First-principles data

## Cs2BiSbN2 (space group Cm)
LDA results
remark: doubtful: it includes the strain energy of another functional's geometry
mixing enthalpy with respect to C2/m CsBiN and C2/m CsSbN: -0.353 meV per atom